monoclinic Mg₈S₆TeSe (Pm, monoclinic)
functional: MACE-MPA-0 (machine-learned potential)
S-wave velocity of the polycrystalline material: 2.587 km/s
Debye temperature from elastic constants: 295.9 K

orthorhombic CaCu₂Pt₃ (Cmmm, orthorhombic)
functional: PET-OMAD-S (machine-learned potential)
S-wave velocity of the polycrystalline material: 2.188 km/s
Debye temperature from elastic constants: 287.2 K

Pt3PdBiSb7 (R3)
functional: MACE-MPA-0 (machine-learned potential)
S-wave velocity of the polycrystalline material: 1.974 km/s
Debye temperature from elastic constants: 227.8 K

cubic K₄I₃Cl (Pm-3m, cubic)
functional: DFT (PBEsol)
S-wave velocity of the polycrystalline material: 1.508 km/s
Debye temperature from elastic constants: 145.6 K

orthorhombic Si₃Ge₂Sn (Imm2, orthorhombic)
functional: DFT (PBEsol)
S-wave velocity of the polycrystalline material: 3.403 km/s
Debye temperature from elastic constants: 394.3 K

Ba2SiGeO6 (P21)
functional: MACE-MPA-0 (machine-learned potential)
S-wave velocity of the polycrystalline material: 2.405 km/s
Debye temperature from elastic constants: 308.5 K

cubic Zn₄Te₃Se (P-43m, cubic)
functional: Stillinger-Weber (force field)
S-wave velocity of the polycrystalline material: 2.148 km/s
Debye temperature from elastic constants: 239.1 K

monoclinic Mg₂TiSn₃O₁₀ (Cm, monoclinic)
functional: rigid-ion Morse (force field)
S-wave velocity of the polycrystalline material: 3.792 km/s
Debye temperature from elastic constants: 541.0 K

Zn2Sc3GaO8 (R-3m)
functional: MACE-MPA-0+D3(BJ) (machine-learned potential)
S-wave velocity of the polycrystalline material: 3.905 km/s
Debye temperature from elastic constants: 573.4 K

orthorhombic HfNF (Pmn2₁, orthorhombic)
functional: DFT (PBE)
S-wave velocity of the polycrystalline material: 2.606 km/s
Debye temperature from elastic constants: 359.8 K

orthorhombic ZrVB₄ (Immm, orthorhombic)
functional: MACE-MPA-0 (machine-learned potential)
S-wave velocity of the polycrystalline material: 6.079 km/s
Debye temperature from elastic constants: 951.1 K

rhombohedral Hf₅ZrN₈ (R-3m, rhombohedral)
functional: PET-OMat-S (machine-learned potential)
S-wave velocity of the polycrystalline material: 2.845 km/s
Debye temperature from elastic constants: 400.4 K

orthorhombic ZrSnGe₂O₈ (C222, orthorhombic)
functional: DFT (PBEsol)
S-wave velocity of the polycrystalline material: 3.234 km/s
Debye temperature from elastic constants: 468.4 K

monoclinic Fe₃Pt₆NiAg₂ (C2/m, monoclinic)
functional: MACE-MPA-0 (machine-learned potential)
S-wave velocity of the polycrystalline material: 2.223 km/s
Debye temperature from elastic constants: 302.4 K

La4O2Se3S (Pmc21)
functional: SevenNet-l3i5 (machine-learned potential)
S-wave velocity of the polycrystalline material: 1.802 km/s
Debye temperature from elastic constants: 205.3 K

orthorhombic LiCuHgI₄ (P222, orthorhombic)
functional: DFT (PBE)
S-wave velocity of the polycrystalline material: 1.133 km/s
Debye temperature from elastic constants: 113.3 K

Bi8Te5Se (P2/m)
functional: GFN1-xTB (tight binding)
S-wave velocity of the polycrystalline material: 1.823 km/s
Debye temperature from elastic constants: 194.0 K

LuTiB4 (Immm)
functional: MACE-MPA-0 (machine-learned potential)
S-wave velocity of the polycrystalline material: 5.543 km/s
Debye temperature from elastic constants: 843.7 K

tetragonal BaSrZrSnO₆ (I-4, tetragonal)
functional: rigid-ion Morse (force field)
remark: doubtful
S-wave velocity of the polycrystalline material: 3.889 km/s
Debye temperature from elastic constants: 531.4 K

orthorhombic MgTiSnO₅ (Cmc2₁, orthorhombic)
functional: SevenNet-l3i5 (machine-learned potential)
S-wave velocity of the polycrystalline material: 3.658 km/s
Debye temperature from elastic constants: 523.5 K

monoclinic Sc₄AlGaN₆ (C2/m, monoclinic)
functional: PET-OMat-S (machine-learned potential)
S-wave velocity of the polycrystalline material: 5.281 km/s
Debye temperature from elastic constants: 788.0 K

Ta2VB6 (R-3m)
functional: PET-MAD-S 1.6 (machine-learned potential)
S-wave velocity of the polycrystalline material: 4.660 km/s
Debye temperature from elastic constants: 740.6 K

cubic ZnCdAl₄O₈ (F-43m, cubic)
functional: DFT (PBEsol)
S-wave velocity of the polycrystalline material: 4.054 km/s
Debye temperature from elastic constants: 626.1 K

monoclinic KYC₄ (C2/m, monoclinic)
functional: DFT (PBE)
S-wave velocity of the polycrystalline material: 2.633 km/s
Debye temperature from elastic constants: 332.4 K

YScGa2O6 (R3)
functional: DFT (PBEsol)
S-wave velocity of the polycrystalline material: 3.656 km/s
Debye temperature from elastic constants: 544.8 K

tetragonal Pb₂MoWO₈ (I-4, tetragonal)
functional: DFT (r2SCAN)
S-wave velocity of the polycrystalline material: 1.869 km/s
Debye temperature from elastic constants: 253.4 K

Ti2WSi3Ge3 (C2)
functional: PET-OMAD-S (machine-learned potential)
S-wave velocity of the polycrystalline material: 3.810 km/s
Debye temperature from elastic constants: 515.6 K

monoclinic Sn₃SiS₈ (C2, monoclinic)
functional: PET-OMAD-S (machine-learned potential)
S-wave velocity of the polycrystalline material: 1.571 km/s
Debye temperature from elastic constants: 174.8 K

tetragonal Mg₄TeSSe₂ (I-42m, tetragonal)
functional: PET-MAD-S 1.6 (machine-learned potential)
S-wave velocity of the polycrystalline material: 2.346 km/s
Debye temperature from elastic constants: 261.0 K

orthorhombic Sr₄MgZnN₄ (Cmmm, orthorhombic)
functional: DFT (PBEsol)
remark: doubtful: it relaxed to a cell whose proportions differ from the given one's by over 8%
S-wave velocity of the polycrystalline material: 2.840 km/s
Debye temperature from elastic constants: 352.3 K

Na4SiGeO6 (Cm)
functional: SevenNet-l3i5 (machine-learned potential)
S-wave velocity of the polycrystalline material: 3.217 km/s
Debye temperature from elastic constants: 444.4 K

monoclinic Ca₄Li₇Al (P2/m, monoclinic)
functional: SevenNet-0 (machine-learned potential)
S-wave velocity of the polycrystalline material: 2.708 km/s
Debye temperature from elastic constants: 302.4 K